Crystal  Symmetry  Case  Theory  Remark  Result
Li3 O12 P3 Sb2  P2$_{1}$/c, no. 14  -  r2SCAN  -  volume 13.1 Å³ per atom
Co1 Mo1 N2  P6$_{3}$/mmc, no. 194  -  r2SCAN  the magnetic order is undecided  largest atomic moment 2.37 μB; magnetisation 0.00 T; size of the spin polarisation at Fermi level 0.00 %
Al8 Ga5 Li3 Mg1 N16 Sr3  P1, no. 1  point defect Vac$_\text{Ga}^{×}$, Ga-rich  r2SCAN  -  formation energy -0.60 eV
C6 In4 Ti9  P$\bar{3}$m1, no. 164  -  r2SCAN  -  net magnetic moment 0.00 μB per atom
CuGaI4  I-4  -  the study of doping limits (r²SCAN, against HSE06's band edges)  -  p-type doping limit above the valence-band top -0.11 eV; n-type doping limit below the conduction-band bottom 1.46 eV
(2$\bar{1}$1) Ga4 N16 Sb3 Ta1 Zn8 surface  P1, no. 1  -  r2SCAN  may be polar  surface energy 1.45 J/m²
BePo (beryllium polonide)  P6$_{3}$mc, no. 186  -  G0W0 from r²SCAN (with r²SCAN's spin-orbit coupling added)  -  calculated least direct gap by G0W0 with spin-orbit coupling 2.04 eV; calculated excess of the least direct gap over the band gap by G0W0 with spin-orbit coupling 0.06 eV
C1 Ge1 Mn2  P6$_{3}$/mmc, no. 194  -  r2SCAN  -  bulk modulus 167 GPa
Al3 La3 O12 Sc2  Ia$\bar{3}$d, no. 230  -  r2SCAN  -  shear modulus 83 GPa; Young's modulus 211 GPa
Cd2 Na3 O6 Sb1  Fddd, no. 70  -  r2SCAN  -  bulk modulus 98 GPa
Li1 Te2 Y1  P$\bar{3}$m1, no. 164  -  r2SCAN  -  shear modulus 22 GPa; Young's modulus 54 GPa
Z-phase CrTaN  P4/nmm, no. 129  -  r2SCAN  -  volume 11.1 Å³ per atom